1. Ba2BiTaO6 [Amm2, #38]: r²SCAN (remark: doubtful) hole mass (harmonic mean over directions) 0.285 m_e
2. LaCaPO [R-3m, #166]: r²SCAN (remark: doubtful) hole mass (harmonic mean over directions) 2.360 m_e
3. Ac2HfN2S2 [I4/mmm, #139]: GGA-PBEsol hole mass (harmonic mean over directions) 0.341 m_e, shear modulus (Hill average) 67.79 GPa, Young's modulus (Hill average) 170.4 GPa, elastic constant C11 257.3 GPa, elastic constant C12 102.2 GPa
4. CS2 (carbon disulfide) [Cmce, #64]: r2SCAN+D3(BJ) (remark: doubtful) hole mass (harmonic mean over directions) 1.237 m_e
5. RbBaCl3 [P4/mbm, #127]: BEEF-vdW (remark: doubtful) hole mass (harmonic mean over directions) 2.929 m_e
6. Sr2Y2O5 [P4/mmm, #123]: r²SCAN (remark: doubtful) hole mass (harmonic mean over directions) 1.311 m_e
7. Rb2LiI3Br6 [C2/m, #12]: mBEEF (remark: doubtful) hole mass (harmonic mean over directions) 2.628 m_e
8. Li2TeF6 [P-31c, #163]: r²SCAN hole mass (harmonic mean over directions) 9.101 m_e, energy relative to the P-31m order with 67% unlike pairs 58.99 meV/atom
9. C18H10Cl2O2S2 [P-1, #2], at 1 gigapascals: DFT-LDA (remark: doubtful) hole mass (harmonic mean over directions) 4.619 m_e
10. C13H12Cl2N2OZn [P-1, #2], at 2 gigapascals: rVV10 (remark: doubtful: the cell isn't fully relaxed) hole mass (harmonic mean over directions) 3.819 m_e
11. PbCdSeTe [P-4m2]: DFT-LDA hole mass (harmonic mean over directions) 0.541 m_e
12. Ba2TiSnO6 [Fm-3m]: r²SCAN (remark: doubtful) hole mass (harmonic mean over directions) 1.151 m_e